Simulation summary

At the DFT (PBEsol) level, h-BN-like Al₀.₆₇Sc₀.₃₃N with 8.33% La substitution on the cation sublattice, layers constrained to be planar (pinned to the wurtzite polymorph's (0001) surface mesh, biaxial in-plane strain of +3%, cation disorder from a single Al₂₈Sc₁₆La₄N₄₈ SQS) (remark: not checked against measurements) shows an energy relative to the wurtzite film of 112.0 meV per formula unit.
At the DFT (LDA) level, h-BN-like GaN with 16.7% Gd substitution on the cation sublattice, layers constrained to be planar (pinned to the wurtzite polymorph's (0001) surface mesh, biaxial in-plane strain of +2%, cation disorder from a single Ga₄₀Gd₈N₄₈ SQS) (remark: not checked against measurements) shows an energy relative to the wurtzite film of 367.0 meV per formula unit.
At the HSE06 on r2SCAN+rVV10 geometries level, h-BN-like Al₀.₇₅Sc₀.₂₅N with 16.7% La substitution on the cation sublattice, layers constrained to be planar (pinned to the wurtzite polymorph's (0001) surface mesh, biaxial in-plane strain of 0%, cation disorder from a single Al₂₈Sc₁₂La₈N₄₈ SQS) (remark: not checked against measurements) shows an energy relative to the wurtzite film of 308.1 meV per formula unit.
According to DFT (LDA), h-BN-like layered hexagonal AlN (layers held flat) (εxx = εyy = -1% referred to the wurtzite phase's (0001) plane) (remark: not checked against measurements) has an energy relative to the wurtzite film of 490.9 meV per formula unit.
At the DFT (PBEsol) level, h-BN-like layered hexagonal ZnO (layers held flat) (εxx = εyy = 0% referred to the wurtzite phase's (0001) plane) (remark: not checked against measurements) shows an energy relative to the wurtzite film of 247.0 meV per formula unit.
At the DFT (LDA) level, layered hexagonal (held flat) ZnO with Mg on 16.7% of the cation sites (clamped to the wurtzite phase's (0001) plane at +1% biaxial strain, one quasi-random Zn40Mg8O48 cell) (remark: not checked against measurements) shows an energy relative to the wurtzite film of 185.6 meV per formula unit.
According to DFT (PBEsol), h-BN-like AlN with 16.7% B substitution on the cation sublattice, layers constrained to be planar (pinned to the wurtzite polymorph's (0001) surface mesh, biaxial in-plane strain of +2%, cation disorder from a single Al₄₀B₈N₄₈ SQS) (remark: not checked against measurements) has an energy relative to the wurtzite film of 273.0 meV per formula unit.
At the r2SCAN+rVV10 level, h-BN-like AlN with 16.7% Y substitution on the cation sublattice, layers constrained to be planar (pinned to the wurtzite polymorph's (0001) surface mesh, biaxial in-plane strain of +1%, cation disorder from a single Al₄₀Y₈N₄₈ SQS) (remark: not checked against measurements) shows an energy relative to the wurtzite film of 336.2 meV per formula unit.